First-principles data

compound; space group; functional; average volume per atom [Å³/atom]
Ta2V2C3; C2/m; r2SCAN; 11.3
monoclinic Ca2KO10Ta3; P21/c; r2SCAN; 13.8